Simulation summary

1. Mg3H4O5 (P-3m1), +2% uniaxial strain along [1-100], other dimensions held: r²SCAN+rVV10 electron effective mass 0.45 m_e